DFT results

Within r2SCAN meta-GGA, K3ZrIr2O9 (P63/mmc) is found to have a vibrational free energy (50 K) of 58 meV/atom, a vibrational free energy (100 K) of 56 meV/atom, a vibrational free energy (200 K) of 44 meV/atom, a vibrational free energy (298 K) of 25 meV/atom, a vibrational free energy (600 K) of -72 meV/atom and a vibrational free energy (1000 K) of -258 meV/atom.
the strontium lanthanum gallium oxide SrLaGaO₄ (I4mm, no. 107) was studied in r2SCAN meta-GGA, where its vibrational free energy (50 K) equals 53 meV/atom, its vibrational free energy (100 K) equals 51 meV/atom, its vibrational free energy (200 K) equals 39 meV/atom, its vibrational free energy (298 K) equals 19 meV/atom, its vibrational free energy (600 K) equals -82 meV/atom and its vibrational free energy (1000 K) equals -274 meV/atom.
Within r²SCAN+rVV10, FeIn2TeSe3 (P1) is found to have a vibrational free energy (50 K) of 23 meV/atom, a vibrational free energy (100 K) of 17 meV/atom, a vibrational free energy (200 K) of -9 meV/atom, a vibrational free energy (298 K) of -46 meV/atom, a vibrational free energy (600 K) of -203 meV/atom and a vibrational free energy (1000 K) of -472 meV/atom.
Within r2SCAN meta-GGA, Pr₃Si₆N₁₁ (P4bm, no. 100) is found to have a vibrational free energy (50 K) of 95 meV/atom, a vibrational free energy (100 K) of 94 meV/atom, a vibrational free energy (200 K) of 89 meV/atom, a vibrational free energy (298 K) of 77 meV/atom, a vibrational free energy (600 K) of 12 meV/atom and a vibrational free energy (1000 K) of -125 meV/atom.
Within r²SCAN+rVV10, BaMgSbF (P4/nmm, no. 129) is found to have a vibrational free energy (50 K) of 29 meV/atom, a vibrational free energy (100 K) of 24 meV/atom, a vibrational free energy (200 K) of 3 meV/atom, a vibrational free energy (298 K) of -29 meV/atom, a vibrational free energy (600 K) of -170 meV/atom and a vibrational free energy (1000 K) of -417 meV/atom.
Nb₂TeS₃ (Pm, no. 6) was studied in r²SCAN+rVV10, where its vibrational free energy (50 K) equals 40 meV/atom, its vibrational free energy (100 K) equals 37 meV/atom, its vibrational free energy (200 K) equals 23 meV/atom, its vibrational free energy (298 K) equals -2 meV/atom, its vibrational free energy (600 K) equals -119 meV/atom and its vibrational free energy (1000 K) equals -333 meV/atom.
reznitskyite (CaMgVO₄F) was studied in r2SCAN meta-GGA, where its vibrational free energy (50 K) equals 70 meV/atom, its vibrational free energy (100 K) equals 69 meV/atom, its vibrational free energy (200 K) equals 60 meV/atom, its vibrational free energy (298 K) equals 44 meV/atom, its vibrational free energy (600 K) equals -41 meV/atom and its vibrational free energy (1000 K) equals -209 meV/atom.
Within r²SCAN+U, Na3CoO3 (P-1) is found to have a vibrational free energy (50 K) of 53 meV/atom, a vibrational free energy (100 K) of 51 meV/atom, a vibrational free energy (200 K) of 40 meV/atom, a vibrational free energy (298 K) of 20 meV/atom, a vibrational free energy (600 K) of -80 meV/atom and a vibrational free energy (1000 K) of -269 meV/atom.